## Ba2BiInSe5 (Cmc21)
r2SCAN+rVV10 and r2SCAN results
remark: signs depend on the cell's orientation
piezo coefficient d15: 8.8 pC/N
piezo coefficient d24: 7.6 pC/N
piezo coefficient d31: 0.9 pC/N
piezo coefficient d32: 9.3 pC/N
piezo coefficient d33: -6.4 pC/N

## Nb2C (P-3m1)
r2SCAN results
lattice vibrational free energy at 50 K: 62 meV per atom
lattice vibrational free energy at 100 K: 61 meV per atom
lattice vibrational free energy at 200 K: 51 meV per atom
lattice vibrational free energy at 298 K: 34 meV per atom
lattice vibrational free energy at 600 K: -55 meV per atom
lattice vibrational free energy at 1000 K: -230 meV per atom

## La3CuO6 (P2/m), at 600 K
r2SCAN results
lattice contribution to the thermal conductivity: 3.1 W/(m K)
isotope-pure lattice thermal conductivity (LTC): 3.1 W/(m K)
κ_ph with boundary scattering for 100 nm grains: 2.5 W/(m K)
lattice component of thermal diffusivity: 1.2 mm²/s
volumetric heat capacity at constant volume: 2.65 MJ/(m³ K)
heat-capacity-weighted mean anharmonic linewidth relative to frequency (%): 4.7

## Gd2SiO4Te (Pbcm), at 300 K
r2SCAN results
wavenumber below which modes carry 50% of the heat in a polycrystal with 100 nm grains: 66 cm^-1
wavenumber below which modes carry 90% of the heat in a polycrystal with 100 nm grains: 248 cm^-1